Calculated properties

the gas-phase dissociative ionization e⁻ + SiEt3Cl → SiEt2Cl⁺ + C2H5 + 2 e⁻ / PBE0-D3(BJ)//ωB97X-D3(BJ) (remark: not checked against measurements) / thermodynamic threshold energy at 0 K: 10.17 eV
gas-phase dissociative ionization e⁻ + NbMe5 → NbMe4⁺ + CH3 + 2 e⁻ / r2SCAN-D4//ωB97X-D3(BJ) (remark: not checked against measurements) / thermodynamic threshold energy at 0 K: 7.83 eV
Cl⁺ fragment ion production via e⁻ + NF<sub>2</sub>Cl → NF<sub>2</sub> + Cl⁺ + 2e⁻ in the gas phase / PBE0-D3(BJ)//ωB97X-D3(BJ) (remark: not checked against measurements) / thermodynamic threshold energy at 0 K: 14.39 eV
gas-phase dissociative electron attachment e⁻ + Zr(OMe) → Zr⁻ + OCH3 / CCSD(T)//ωB97X-D3(BJ) (remark: not checked against measurements; an atom's spin-orbit lowering may be too small) / thermodynamic threshold energy at 0 K: 4.63 eV
the gas-phase dissociative ionization e⁻ + SnH(CF3) → Sn(CF3)⁺ + H + 2 e⁻ / B2GP-PLYP-D3(BJ)//ωB97X-D3(BJ) (remark: not checked against measurements) / thermodynamic threshold energy at 0 K: 10.19 eV
gas-phase dissociative electron attachment e⁻ + Ga(allyl)Me2 → Ga(allyl)Me + CH3⁻ / CCSD(T)//ωB97X-D3(BJ) (remark: not checked against measurements) / thermodynamic threshold energy at 0 K: 3.17 eV
gas-phase dissociative electron attachment e⁻ + HfCp2(OMe)2 → HfCp(OMe)2 + Cp⁻ / PBE0-D3(BJ)//ωB97X-D3(BJ) (remark: not checked against measurements) / thermodynamic threshold energy at 0 K: 1.79 eV
the gas-phase dissociative electron attachment e⁻ + SbClBr → SbBr + Cl⁻ / ωB97M-V//ωB97X-D3(BJ) (remark: not checked against measurements) / thermodynamic threshold energy at 0 K: -0.39 eV
the gas-phase ion-pair formation e⁻ + MoCl2Br2 → MoCl2Br⁺ + Br⁻ + e⁻ / ωB97M-V//ωB97X-D3(BJ) (remark: not checked against measurements) / thermodynamic threshold energy at 0 K: 8.40 eV
gas-phase dissociative electron attachment e⁻ + Mo(CO)2(CNMe) → Mo(CO)2⁻ + CNMe, CNMe: methyl isocyanide / B2GP-PLYP-D3(BJ)//ωB97X-D3(BJ) (remark: not checked against measurements) / thermodynamic threshold energy at 0 K: 1.41 eV
the gas-phase dissociative ionization e⁻ + ZnEtI → ZnEt + I⁺ + 2 e⁻ / B2GP-PLYP-D3(BJ)//ωB97X-D3(BJ) (remark: not checked against measurements) / thermodynamic threshold energy at 0 K: 13.68 eV
the gas-phase dissociative ionization e⁻ + SbH2(NCO) → SbH2 + NCO⁺ + 2 e⁻ / r2SCAN-D4//ωB97X-D3(BJ) (remark: not checked against measurements) / thermodynamic threshold energy at 0 K: 14.78 eV
gas-phase dissociative ionization e⁻ + ZnMe(OSiH3) → ZnMe + SiH3O⁺ (rearranged) + 2 e⁻ / ωB97M-V//ωB97X-D3(BJ) (remark: not checked against measurements) / thermodynamic threshold energy at 0 K: 10.80 eV
gas-phase dissociative electron attachment e⁻ + BCl(NMe2)2 → B(NMe2)2 + Cl⁻ / PBE0-D3(BJ)//ωB97X-D3(BJ) (remark: not checked against measurements) / thermodynamic threshold energy at 0 K: 1.61 eV
LuH<sub>2</sub>⁺ formation from gas-phase LuH<sub>3</sub> (e⁻ + LuH<sub>3</sub> → LuH<sub>2</sub>⁺ + H + 2e⁻) / ωB97M-V//ωB97X-D3(BJ) (remark: not checked against measurements) / thermodynamic threshold energy at 0 K: 9.53 eV
Mg(SiH<sub>3</sub>)⁺ + SiH<sub>3</sub>⁻ channel in the electron-impact ion-pair dissociation of gas-phase Mg(SiH<sub>3</sub>)<sub>2</sub> / PBE0-D3(BJ)//ωB97X-D3(BJ) (remark: not checked against measurements) / thermodynamic threshold energy at 0 K: 7.65 eV
the gas-phase dissociative electron attachment e⁻ + TiOI → TiO⁻ + I / B2GP-PLYP-D3(BJ)//ωB97X-D3(BJ) (remark: not checked against measurements) / thermodynamic threshold energy at 0 K: 2.23 eV
gas-phase dissociative ionization e⁻ + GaMeBr → GaBr + CH3⁺ + 2 e⁻ / ωB97M-V//ωB97X-D3(BJ) (remark: not checked against measurements) / thermodynamic threshold energy at 0 K: 10.57 eV
gas-phase dissociative electron attachment e⁻ + HCOOMe → OCH3 + HCO⁻, parent molecule: methyl formate / r2SCAN-D4//ωB97X-D3(BJ) (remark: not checked against measurements) / thermodynamic threshold energy at 0 K: 3.82 eV
electron-impact ion-pair formation from gas-phase ZnCl(OCH<sub>2</sub>CF<sub>3</sub>) yielding ZnCl⁻ and rearranged OCH<sub>2</sub>CF<sub>3</sub>⁺ / B2GP-PLYP-D3(BJ)//ωB97X-D3(BJ) (remark: not checked against measurements) / thermodynamic threshold energy at 0 K: 9.45 eV
gas-phase dissociative electron attachment e⁻ + Ga(OEt) → Ga + OEt⁻ / r2SCAN-D4//ωB97X-D3(BJ) (remark: not checked against measurements) / thermodynamic threshold energy at 0 K: 2.42 eV
gas-phase dissociative ionization e⁻ + GeMe3(vinyl) → GeMe2(vinyl)⁺ + CH3 + 2 e⁻ / CCSD(T)//ωB97X-D3(BJ) (remark: not checked against measurements) / thermodynamic threshold energy at 0 K: 9.68 eV
the gas-phase dissociative electron attachment e⁻ + GeH3(OtBu) → GeH2(OtBu) + H⁻ / ωB97M-V//ωB97X-D3(BJ) (remark: not checked against measurements) / thermodynamic threshold energy at 0 K: 2.70 eV
gas-phase dissociative ionization e⁻ + SrMe → Sr + CH3⁺ + 2 e⁻ / B2GP-PLYP-D3(BJ)//ωB97X-D3(BJ) (remark: not checked against measurements) / thermodynamic threshold energy at 0 K: 11.14 eV
GeBr<sub>3</sub>⁺ formation from gas-phase GeHBr<sub>3</sub> (e⁻ + GeHBr<sub>3</sub> → GeBr<sub>3</sub>⁺ + H + 2e⁻) / B2GP-PLYP-D3(BJ)//ωB97X-D3(BJ) (remark: not checked against measurements) / thermodynamic threshold energy at 0 K: 11.14 eV
gas-phase dissociative ionization e⁻ + i-C3F7I → CF3CFI + CF3⁺ + 2 e⁻, parent molecule: heptafluoro-2-iodopropane / B2GP-PLYP-D3(BJ)//ωB97X-D3(BJ) (remark: this method's mean absolute error is over its lab check's limit) / thermodynamic threshold energy at 0 K: 12.69 eV
gas-phase ion-pair formation e⁻ + SnMeCl → SnMe⁺ + Cl⁻ + e⁻ / B2GP-PLYP-D3(BJ)//ωB97X-D3(BJ) (remark: not checked against measurements) / thermodynamic threshold energy at 0 K: 7.19 eV
F⁺ fragment ion production via e⁻ + GeF<sub>3</sub>Br → GeF<sub>2</sub>Br + F⁺ + 2e⁻ in the gas phase / PBE0-D3(BJ)//ωB97X-D3(BJ) (remark: not checked against measurements) / thermodynamic threshold energy at 0 K: 22.41 eV
the gas-phase ion-pair formation e⁻ + IF5 → IF4⁺ + F⁻ + e⁻ / r2SCAN-D4//ωB97X-D3(BJ) (remark: not checked against measurements) / thermodynamic threshold energy at 0 K: 10.24 eV
LuS(g) + e⁻ → Lu(g) + S⁻(g) / B2GP-PLYP-D3(BJ)//ωB97X-D3(BJ) (remark: not checked against measurements; includes a large, rough spin-orbit shift; an atom's spin-orbit lowering may be too small) / thermodynamic threshold energy at 0 K: 3.24 eV
Sn(OH)⁻ + O dissociation channel of electron attachment to an isolated SnO(OH) molecule / ωB97M-V//ωB97X-D3(BJ) (remark: not checked against measurements) / thermodynamic threshold energy at 0 K: 2.75 eV
gas-phase dissociative ionization e⁻ + TeH(NHMe) → TeH + NHMe⁺ (rearranged) + 2 e⁻ / ωB97M-V//ωB97X-D3(BJ) (remark: not checked against measurements) / thermodynamic threshold energy at 0 K: 7.78 eV